[DFT-r2SCAN] orthorhombic InNi2Gd2 [Cmmm, orthorhombic], (111)-oriented surface: work function = 3.51 eV
[DFT-r2SCAN] hexagonal ZrHf3N4 [P63/mmc, hexagonal], (10-12)-oriented surface: work function = 2.72 eV
[DFT-r2SCAN] monoclinic Sc4SeS4 [C2/m, monoclinic], (101)-oriented surface: work function = 3.51 eV
[DFT-r2SCAN] hexagonal CrNbSi [P-62m, hexagonal], (10-10)-oriented surface: work function = 4.04 eV